Simulation summary

According to RPBE, the Pt_Ag defect in potassium molybdenum silver carbide KMo2AgC2 (P-6m2) (1 out of 4) has an electronic density of states near the Fermi level (within about 0.4 eV) of 0.665 states/eV per atom.

At the PBEsol level, the (101) surface plane of Ir2Cu intermetallic (I4/mcm) (5.3 Å slab) shows a ⟨dNN⟩ of 2.445 Å, a film thickness t from the outermost nuclear positions of 4.500 Å and a shortest interatomic distance of 2.348 Å.

According to PBE, P substituting for C in a sheet of C (1 in 32) has a total magnetic moment per cell of 1 μB and a maximum local spin moment of 0.057 μB.

At the PBE level, a 2D sheet of GeBi2Te4 (biaxially strained in-plane by +3%) (remark: doubtful) shows an ionization potential (IP) of 4.74 eV.

At the PBEsol level, a neutral Sr vacancy in SrTiO3 (P4/mmm) (under +1.5% of biaxial strain in the (001) plane, 30-atom cell) (remark: doubtful) shows a total magnetic moment per cell of 0.412 μB and a maximum local spin moment of 0.037 μB.

At the r²SCAN+D3(BJ) level, a neutral As vacancy (next to 2 Ga and 2 In) in InGa3As4 (Amm2) (32-atom cell, from the pure elements) (remark: doubtful: it includes the strain energy of another functional's geometry) shows a formation energy E_f of 2.60 eV.

According to r²SCAN+D3(BJ), Bi3SbS2Te4 (Cm) has a mean interlayer distance of 10.05 Å.

According to PBEsol+D3(BJ), the neutral Ga_Se defect (site 1 of 3) in ordered GaSe0.75S0.25 (P3m1) (supercell size: 32 atoms, reference: pure elements) (remark: doubtful: it includes the strain energy of another functional's geometry) has a formation energy E_f of 2.97 eV.

At the PBEsol level, the sodium lithium carbide Na5LiC6 (Imm2) shows a ΔEf of 0.27 eV per atom.

According to PBE, the hafnium tantalum carbide Hf2TaC3 (I4/mmm) has a ΔEf of -0.90 eV per atom.

According to PBEsol, the titanium niobium nitride Ti4NbN5 (C2/m) has an electronic density of states near the Fermi level (within about 0.4 eV) of 0.419 states/eV per atom.

According to r²SCAN+D3(BJ)-ATM, the neutral Nb_La defect in barium lanthanum niobium oxide Ba2LaNbO6 (C2/m) (supercell size: 40 atoms, reference: pure elements) (remark: doubtful: it includes the strain energy of another functional's geometry) has a formation energy E_f of 3.26 eV.

At the PBE level, Bi substituting for Si (next to 2 Si, 4 Ti and 3 Zr) in ZrTiSi2 (Pmn21) (1 in 16) shows a substitution energy E_sub of 2.89 eV.

According to PBE0@PBE, the (100) surface plane of LaSi2TaO8 (I-4m2) (6.9 Å slab) has a calculated lowest direct band-gap energy E_dir of 5.969 eV.

At the PBE level, the Zn_Ga defect (10-fold site) in Au3In2Ga4 intermetallic (P-3m1) (25% Zn doping) shows an electronic density of states near the Fermi level (within about 0.4 eV) of 0.324 states/eV per atom.

According to LDA, the (010) surface plane of MoFeAl6 intermetallic (C2/m) (9.1 Å slab) (remark: doubtful) has an electronic density of states near the Fermi level (within about 0.2 eV) of 0.642 states/eV per atom.